DFT results

Hf4PtRh intermetallic in #123
functional: optB88-vdW
DOS near EF (about ±0.2 eV): 0.690 states/eV per atom

cesium indium telluride (CsInTe2) in #119
functional: r²SCAN
harmonic average of the effective mass of holes over crystal directions: 0.860 mₑ

monoclinic copper germanium sulfide in #9, +1.5% (001) biaxial strain
functional: r²SCAN+D3(BJ)-ATM
strain energy Es: 4.303 meV atom⁻¹
mean in-plane stress σ∥ (positive = tensile): 2.493 GPa

Ca4IrRhAg2N2 in #139
functional: HSE06
E_f: -0.54 eV per atom

HfPt2Ni intermetallic in #123
functional: HSE06
DOS near EF (about ±0.4 eV): 0.141 states/eV per atom

LiRhF4 in Cmmm, -1.2% uniaxial strain along [010]
functional: PET-MAD-S 1.6 (machine-learned potential)
average volume per atom: 11.0 Å³/atom

BaMgPd2Ag2 intermetallic in #164
functional: LDA
DOS near EF (about ±0.2 eV): 0.414 states/eV per atom

CuAgZnGeS4 in #82
functional: r²SCAN
conduction-band effective mass: 0.16 mₑ